cubic ordered Si$_{0.25}$Ge$_{0.75}$C in P-43m / RPA@r2SCAN / energy relative to the composition-weighted average of SiC and GeC in their F-43m forms: 6.400 meV atom⁻¹
Si3GeC4 in P-43m / GFN1-xTB (tight binding) / energy relative to the composition-weighted average of SiC and GeC in their F-43m forms: -58.43 meV atom⁻¹